Computed values

| crystal | system | functional | remark | log10 of the site-normalised net rate (s⁻¹) at 250 °C, parallel reactions not considered | log10 of the site-normalised net rate (s⁻¹) at 400 °C, parallel reactions not considered | log10 of the site-normalised net rate (s⁻¹) at 550 °C, parallel reactions not considered |
|---|---|---|---|---|---|---|
| W(110) (clean surface) | reaction MoO2Br2 → MoO2Br* + Br* at a full inhibitor layer of bis(dimethylamino)dimethylsilane (bound by SiMe2(NMe2)2 → SiC4H12N* + C2H6N*; 1.3 per nm²), less one molecule per cell,, 1.48 nm² surface unit cell, gas-phase pressure of 10 Pa | transition-state theory on rev-vdW-DF2//r2SCAN+rVV10 | not checked against measurements; an unconfirmed saddle; other bonds change too; with estimated vibrations | 4.1 | 4.1 | 3.9 |